Task: estimate the MACE-MPA-0 (machine-learned potential) result for VNiSi (No. 216).
Answer: modulus of rigidity (Hill average) 61.04 GPa, Hill-averaged Young's modulus 163.3 GPa, C11 228.8 GPa, C12 137.0 GPa, C44 73.83 GPa and Poisson's ratio (Voigt–Reuss–Hill average) 0.338

Task: estimate the MACE-MPA-0 (machine-learned potential) result for ordered Hg0.25Zn0.75Te (No. 8).
Answer: modulus of rigidity (Hill average) 18.49 GPa, Hill-averaged Young's modulus 48.55 GPa, Poisson's ratio (Voigt–Reuss–Hill average) 0.312, aggregate compressional wave velocity V_P 3.369 km s⁻¹, transverse elastic wave velocity in the polycrystal 1.760 km s⁻¹ and elastic Debye temperature θ_D 185.5 K

Q: What does MACE-MPA-0 (machine-learned potential) give for In5AlP4As2 (No. 8)?
A: The modulus of rigidity (Hill average) is 27.95 GPa, the Hill-averaged Young's modulus is 73.71 GPa, the Poisson's ratio (Voigt–Reuss–Hill average) is 0.319, the Vickers hardness predicted by an empirical model is 4.221 GPa, the aggregate compressional wave velocity V_P is 4.788 km s⁻¹ and the transverse elastic wave velocity in the polycrystal is 2.471 km s⁻¹.

Q: What does PET-OMAD-S (machine-learned potential) give for Ag9Pd5 (No. 156)?
A: The modulus of rigidity (Hill average) is 44.53 GPa, the Hill-averaged Young's modulus is 120.4 GPa, the C11 is 203.4 GPa, the C12 is 117.1 GPa, the C13 is 88.33 GPa and the C33 is 223.6 GPa.

Task: estimate the PET-OMat-S (machine-learned potential) result for ZrAgGe (I4/mmm).
Answer: modulus of rigidity (Hill average) 55.33 GPa, Hill-averaged Young's modulus 141.8 GPa, C11 176.3 GPa, C12 109.5 GPa, C13 57.89 GPa and C33 174.7 GPa

Q: What does r²SCAN give for ordered CdS0.5Se0.5 (No. 156)?
A: The modulus of rigidity (Hill average) is 15.69 GPa, the Hill-averaged Young's modulus is 42.99 GPa, the C11 is 77.11 GPa, the C12 is 46.70 GPa and the C13 is 40.41 GPa.

In the lab, Si (Fd-3m) shows a shear modulus of 68.1 GPa (isotropic-solid value) and a Young's modulus of 163 GPa (single crystal, listed for {111} crack plane).
Q: What does CHGNet 0.3.0 (machine-learned potential) give for 4H-Si (P63/mmc)?
A: The modulus of rigidity (Hill average) is 44.04 GPa, the Hill-averaged Young's modulus is 110.4 GPa, the C11 is 133.9 GPa, the C12 is 48.13 GPa, the C13 is 40.57 GPa and the C33 is 146.6 GPa.

Q: What does GGA-PBEsol give for ordered In0.5Al0.5P (No. 156) (in the unit cell of InAlAs2)?
A: The modulus of rigidity (Hill average) is 35.62 GPa, the Hill-averaged Young's modulus is 84.52 GPa, the C11 is 95.75 GPa, the C12 is 23.78 GPa and the C13 is 13.81 GPa.

Q: What does SevenNet-l3i5 (machine-learned potential) give for CdMnS2 (No. 164) (remark: not the ground state)?
A: The modulus of rigidity (Hill average) is 11.52 GPa, the Hill-averaged Young's modulus is 32.79 GPa, the C11 is 100.9 GPa, the C12 is 67.28 GPa, the C13 is 47.69 GPa and the C33 is 115.1 GPa.

Q: What does SevenNet-l3i5 (machine-learned potential) give for GaAl2SbAs2 (No. 119)?
A: The modulus of rigidity (Hill average) is 26.81 GPa, the Hill-averaged Young's modulus is 69.85 GPa, the C11 is 96.53 GPa, the C12 is 33.35 GPa, the C13 is 46.22 GPa and the C33 is 85.91 GPa.

Q: What does MACE-MPA-0 (machine-learned potential) give for TaNbN2 (P3m1)?
A: The modulus of rigidity (Hill average) is 42.78 GPa, the Hill-averaged Young's modulus is 120.8 GPa, the C11 is 280.7 GPa, the C12 is 198.7 GPa, the C13 is 195.8 GPa and the C33 is 301.8 GPa.

Q: What does EAM (force field) give for FeAu2Ni (No. 123) (remark: not the ground state)?
A: The modulus of rigidity (Hill average) is 40.12 GPa, the Hill-averaged Young's modulus is 110.4 GPa, the C11 is 198.6 GPa, the C12 is 134.0 GPa, the C13 is 135.7 GPa and the C33 is 149.5 GPa.

Q: What does MACE-MPA-0 (machine-learned potential) give for LiRuZn2 (No. 225)?
A: The modulus of rigidity (Hill average) is 32.48 GPa, the Hill-averaged Young's modulus is 87.05 GPa, the C11 is 107.0 GPa, the C12 is 82.43 GPa, the C44 is 60.72 GPa and the Poisson's ratio (Voigt–Reuss–Hill average) is 0.340.

Q: What does MACE-MPA-0 (machine-learned potential) give for In2GaSb3 (No. 8)?
A: The modulus of rigidity (Hill average) is 19.94 GPa, the Hill-averaged Young's modulus is 51.89 GPa, the Poisson's ratio (Voigt–Reuss–Hill average) is 0.301, the Vickers hardness predicted by an empirical model is 3.012 GPa, the aggregate compressional wave velocity V_P is 3.593 km s⁻¹ and the transverse elastic wave velocity in the polycrystal is 1.917 km s⁻¹.

Task: estimate the MACE-MPA-0 (machine-learned potential) result for Sr2Pb2As3Cl3 (No. 8).
Answer: modulus of rigidity (Hill average) 9.16 GPa and Hill-averaged Young's modulus 24.20 GPa

Q: What does PET-OMat-S+D3(BJ) (machine-learned potential) give for In2AlPAs2 (No. 119) (in the unit cell of In2GaPAs2)?
A: The modulus of rigidity (Hill average) is 30.18 GPa, the Hill-averaged Young's modulus is 77.81 GPa, the C11 is 109.2 GPa, the C12 is 26.80 GPa, the C13 is 48.32 GPa and the C33 is 87.70 GPa.